{"formula": "In4CSeS", "sg": "Imma, No. 74", "xc": "GGA-PBEsol", "density [g cm⁻³]": 5.923, "average distance from each atom to its closest neighbor [Å]": 2.478, "cell parameter a [Å]": 7.483, "cell parameter along the b axis [Å]": 12.34, "lattice parameter c [Å]": 7.071, "average distance from the In site to its first coordination shell [Å]": 2.717}